Simulation summary

Formula	Symmetry	System	Theory	Largest displacement of a host atom [Å]
AuSi3Sr	#107	neutral N interstitial (N_i), biaxially strained by +0.75% in the (001) plane (ordered-cell indices), supercell of 25 atoms	PBEsol	0.413
Bi2ClLaO4	#123	neutral Cl interstitial (Cl_i), calculated in a cell of 32 atoms	r2SCAN	0.155
ilmenite-type sodium metaniobate	-	neutral O interstitial (O_i), calculated in a cell of 40 atoms	PBEsol	0.936
lanthanum hexaboride	#221	neutral La interstitial (La_i), calculated in a cell of 28 atoms	PBE	1.185
CaCd3	#221	neutral Ca interstitial (Ca_i), calculated in a cell of 32 atoms	r2SCAN	0.831
BC2N	#17	neutral N interstitial (N_i), biaxially strained by -0.8% in the (010) plane, cell of 64 atoms	PBEsol	0.603
Ge4STe3	Cm	neutral Ge interstitial, 32-atom cell	r2SCAN	2.075
metallic rhodium	-	neutral O interstitial (O_i), calculated in a cell of 27 atoms	PBEsol	0.222
aluminium sulphide	#167	neutral S interstitial (S_i), calculated in a cell of 30 atoms	PBEsol	0.785
HfSi6Ta2	#21	neutral N interstitial (N_i), calculated in a cell of 36 atoms	r2SCAN	0.297
InGaNAs	R3m	neutral N interstitial, under -1% of biaxial strain in the (0001) plane (on the ordered crystal's own axes), 28-atom cell	PBE	1.352
zinc monoxide	-	neutral H interstitial (H_i), calculated in a cell of 36 atoms	PBEsol	0.832
hafnium germanate	#88	neutral vacant O site (Va_O), calculated in a cell of 24 atoms	PBE	0.348
InPPt5	#123	neutral O interstitial (O_i), calculated in a cell of 28 atoms	PBEsol	0.535
FeCoB2	Pmn21	neutral B vacancy (site 2 of 2), 32-atom cell	PBE	0.111
AlGa4N6Y	#8	neutral Al interstitial (Al_i), calculated in a cell of 36 atoms	r2SCAN	0.439
CHf5N4	#166	neutral N interstitial (N_i), calculated in a cell of 30 atoms	PBE	0.181
ordered Mg0.5Zn0.5O	#156	neutral Mg interstitial (Mg_i), calculated in a cell of 32 atoms	PBE	1.743
monoclinic hafnium dioxide	#14	neutral H interstitial (H_i), calculated in a cell of 24 atoms	PBEsol	0.234
S2SeZn3	#119	neutral S interstitial (S_i), biaxially strained by -1.5% in the (001) plane, cell of 30 atoms	PBEsol	1.034
ordered WSe1.5Te0.5	#156	neutral H interstitial (H_i), calculated in a cell of 24 atoms	rev-vdW-DF2	0.082
TiOsP	P31m	neutral He interstitial, 27-atom cell	r2SCAN	0.351
CrF3	R-3c	neutral F interstitial, 32-atom cell	PBEsol	0.486
ordered Sn0.5Si0.5O2	#20	neutral H interstitial (H_i), calculated in a cell of 24 atoms	PBE	0.443
GeSi11	P3m1	neutral Ge interstitial, 48-atom cell	PBEsol	1.661
orthorhombic PtSi	Pnma	neutral Si interstitial, 32-atom cell	r2SCAN	0.359
BN	P-6m2	neutral N interstitial, 48-atom cell	rev-vdW-DF2	0.769
Ni2B	I4/mcm	neutral B interstitial, 24-atom cell	PBEsol	0.399
NbS3SeSn	#156	neutral Nb interstitial (Nb_i), calculated in a cell of 24 atoms	PBE+D3(BJ)	0.229
A-type yttrium(III) oxide	-	neutral O interstitial (O_i), calculated in a cell of 30 atoms	PBEsol	0.704
τ-B6Co20Ti3	-	neutral Co interstitial (Co_i), calculated in a cell of 29 atoms	PBE	0.109
Si5C3	P-43m	neutral C interstitial, 32-atom cell	r2SCAN	0.687